Computed values

PBEsol run on Ge2N2O [Cmc21], (010) surface, 5.8 Å film finished: mean nearest-neighbour (NN) spacing = 1.760 angstrom, distance between the top and bottom atomic planes of the slab = 4.329 angstrom, closest atom–atom distance = 1.726 angstrom
r2SCAN run on Pb₅S₃Se₂(010) [Immm], t_film = 9.2 Å finished: mean nearest-neighbour (NN) spacing = 2.925 angstrom, distance between the top and bottom atomic planes of the slab = 6.031 angstrom, closest atom–atom distance = 2.871 angstrom
rev-vdW-DF2 run on PbSnO₂ [P4mm], ultrathin sheet, number of layers: 3 finished: mean nearest-neighbour (NN) spacing = 2.278 angstrom, vertical height h between the lowest and highest atoms = 12.53 angstrom, average interlayer distance d = 5.072 angstrom
PBE run on rock-salt lanthanum antimonide(001), t_film = 9.8 Å finished: mean nearest-neighbour (NN) spacing = 3.225 angstrom, distance between the top and bottom atomic planes of the slab = 6.600 angstrom, closest atom–atom distance = 3.176 angstrom
PBE+D3(BJ) run on TiSnS2Se2 [Pm], sheet, 1 layer finished: mean nearest-neighbour (NN) spacing = 2.506 angstrom, vertical height h between the lowest and highest atoms = 3.146 angstrom, a = 3.532 angstrom, cell length b = 6.414 angstrom
PBEsol run on Pb₅Se₃Te₂(100) [C2/m], t_film = 19.1 Å finished: mean nearest-neighbour (NN) spacing = 2.956 angstrom, distance between the top and bottom atomic planes of the slab = 17.48 angstrom, closest atom–atom distance = 2.773 angstrom
PBE run on zirconium monosilicide (ZrSi), thin (010)-oriented layer, ≈8 Å thick, Si → Sn substitution at the outermost Si sites finished: mean nearest-neighbour (NN) spacing = 2.679 angstrom, vertical height h between the lowest and highest atoms = 6.978 angstrom, substituent–host NN distance in the slab = 2.896 angstrom
PBEsol run on Hf₅Zr(11-20) [P-6m2], t_film = 4.7 Å finished: mean nearest-neighbour (NN) spacing = 2.949 angstrom, distance between the top and bottom atomic planes of the slab = 3.010 angstrom, closest atom–atom distance = 2.925 angstrom
rVV10 run on lead(II) oxide (PbO) [P4/nmm], ultrathin sheet, number of layers: 2 finished: mean nearest-neighbour (NN) spacing = 2.361 angstrom, vertical height h between the lowest and highest atoms = 7.496 angstrom, average interlayer distance d = 5.080 angstrom
PBEsol run on Sc₂CuGeN₄(11-20) [P-6m2], t_film = 6.8 Å finished: mean nearest-neighbour (NN) spacing = 1.903 angstrom, distance between the top and bottom atomic planes of the slab = 5.933 angstrom, closest atom–atom distance = 1.795 angstrom
PBEsol run on titanium monoselenide (TiSe) [P6₃/mmc], (10-10)-oriented surface, t_film = 5.8 Å finished: mean nearest-neighbour (NN) spacing = 2.530 angstrom, distance between the top and bottom atomic planes of the slab = 4.879 angstrom, closest atom–atom distance = 2.516 angstrom
PBE run on GaAl5P2As4 [Cm], (010) surface, 18.0 Å film finished: mean nearest-neighbour (NN) spacing = 2.412 angstrom, distance between the top and bottom atomic planes of the slab = 16.69 angstrom, closest atom–atom distance = 2.341 angstrom
PBEsol run on LaNiBN(001) [P4/nmm], t_film = 7.4 Å finished: mean nearest-neighbour (NN) spacing = 1.909 angstrom, distance between the top and bottom atomic planes of the slab = 4.954 angstrom, closest atom–atom distance = 1.446 angstrom
PBEsol run on wurtzite copper iodide(10-10) [P6₃mc], t_film = 14.5 Å finished: mean nearest-neighbour (NN) spacing = 2.547 angstrom, distance between the top and bottom atomic planes of the slab = 12.41 angstrom, closest atom–atom distance = 2.481 angstrom
PBE run on WMoSi₄, thin (010)-oriented layer, ~8 Å slab cut parallel to {001} of the tetragonal parent structure, with Al occupying the outermost Si sites finished: mean nearest-neighbour (NN) spacing = 2.602 angstrom, vertical height h between the lowest and highest atoms = 6.622 angstrom, substituent–host NN distance in the slab = 2.634 angstrom
PBEsol run on TaAl(110) [P4/mmm], t_film = 6.0 Å finished: mean nearest-neighbour (NN) spacing = 2.787 angstrom, distance between the top and bottom atomic planes of the slab = 4.019 angstrom, closest atom–atom distance = 2.750 angstrom
PBE run on MAX-phase Ti₂AlN(11-20), t_film = 7.5 Å finished: mean nearest-neighbour (NN) spacing = 2.205 angstrom, distance between the top and bottom atomic planes of the slab = 5.909 angstrom, closest atom–atom distance = 1.943 angstrom
PBEsol run on Fe2Co [Fmmm], (100) surface, 5.6 Å film finished: mean nearest-neighbour (NN) spacing = 2.326 angstrom, distance between the top and bottom atomic planes of the slab = 4.116 angstrom, closest atom–atom distance = 2.312 angstrom
PBEsol run on strontium disilicide (SrSi₂) [R-3m], (11-20)-oriented surface, t_film = 5.8 Å finished: mean nearest-neighbour (NN) spacing = 2.540 angstrom, distance between the top and bottom atomic planes of the slab = 3.843 angstrom, closest atom–atom distance = 2.317 angstrom
PBEsol run on AlB2-type titanium diboride(11-20), t_film = 7.5 Å finished: mean nearest-neighbour (NN) spacing = 1.921 angstrom, distance between the top and bottom atomic planes of the slab = 6.061 angstrom, closest atom–atom distance = 1.695 angstrom
r2SCAN run on FeB-type hafnium monosilicide(100), t_film = 13.7 Å finished: mean nearest-neighbour (NN) spacing = 2.553 angstrom, distance between the top and bottom atomic planes of the slab = 12.06 angstrom, closest atom–atom distance = 2.422 angstrom
PBE run on W2MoSi6 [C2/m], (100) surface, 7.9 Å film finished: mean nearest-neighbour (NN) spacing = 2.557 angstrom, distance between the top and bottom atomic planes of the slab = 6.399 angstrom, closest atom–atom distance = 2.544 angstrom
PBE run on ScGaO3 [R3c], (11-20) surface, 5.2 Å film finished: mean nearest-neighbour (NN) spacing = 1.948 angstrom, distance between the top and bottom atomic planes of the slab = 4.371 angstrom, closest atom–atom distance = 1.851 angstrom
PBEsol run on indium(III) oxide (In₂O₃) [C2/m], (110)-oriented surface, t_film = 6.4 Å finished: mean nearest-neighbour (NN) spacing = 2.058 angstrom, distance between the top and bottom atomic planes of the slab = 4.690 angstrom, closest atom–atom distance = 2.045 angstrom
r2SCAN run on PtCu2 [P21/m], (010) surface, 5.4 Å film finished: mean nearest-neighbour (NN) spacing = 2.501 angstrom, distance between the top and bottom atomic planes of the slab = 3.946 angstrom, closest atom–atom distance = 2.481 angstrom
PBEsol run on Rb₂BrI(110) [P4/mmm], t_film = 17.7 Å finished: mean nearest-neighbour (NN) spacing = 3.478 angstrom, distance between the top and bottom atomic planes of the slab = 14.56 angstrom, closest atom–atom distance = 3.372 angstrom
PBEsol run on cubic zinc sulphide(110), t_film = 15.1 Å finished: mean nearest-neighbour (NN) spacing = 2.289 angstrom, distance between the top and bottom atomic planes of the slab = 13.57 angstrom, closest atom–atom distance = 2.245 angstrom
PBEsol run on tetragonal LaC2 [I4/mmm], (001) surface, 9.8 Å film finished: mean nearest-neighbour (NN) spacing = 1.708 angstrom, distance between the top and bottom atomic planes of the slab = 7.784 angstrom, closest atom–atom distance = 1.288 angstrom
PBE run on ZrTaC₂(110) [P4/mmm], t_film = 4.6 Å finished: mean nearest-neighbour (NN) spacing = 2.205 angstrom, distance between the top and bottom atomic planes of the slab = 2.317 angstrom, closest atom–atom distance = 2.125 angstrom
PBEsol run on Si₂CGe(11-20) [P3m1], t_film = 8.5 Å finished: mean nearest-neighbour (NN) spacing = 2.009 angstrom, distance between the top and bottom atomic planes of the slab = 8.334 angstrom, closest atom–atom distance = 1.825 angstrom
PBE run on PdBiSb(010) [P-1], t_film = 10.9 Å finished: mean nearest-neighbour (NN) spacing = 2.767 angstrom, distance between the top and bottom atomic planes of the slab = 8.595 angstrom, closest atom–atom distance = 2.712 angstrom
PBEsol run on ullmannite (nickel antimony sulfide), (001)-oriented surface, t_film = 5.9 Å finished: mean nearest-neighbour (NN) spacing = 2.318 angstrom, distance between the top and bottom atomic planes of the slab = 4.424 angstrom, closest atom–atom distance = 2.194 angstrom